| formula | system | functional | remark | distance from the projectile to its nearest atom (at 1.2 fs) [Å] | distance from the projectile to its nearest atom (at 7.1 fs) [Å] | distance from the projectile to its nearest atom (at 13 fs) [Å] | distance from the projectile to its nearest atom (at 19 fs) [Å] | distance from the projectile to its nearest atom (at 25.1 fs) [Å] | distance from the projectile to its nearest atom (at 32.3 fs) [Å] |
|---|---|---|---|---|---|---|---|---|---|
| clean Cu(110) surface | one impact of a neutral 25 eV Ar atom, normal impact, in-plane distance from the aim point 1.25 Å for outermost-layer Cu and 1.01 Å for Cu at depth 1.1 Å, sample at 0 K, depths referenced to the topmost host atom, negative outward | r2SCAN molecular dynamics | one trajectory, not a mean | 3.97 | 3.36 | 2.77 | 2.21 | 1.74 | 1.62 |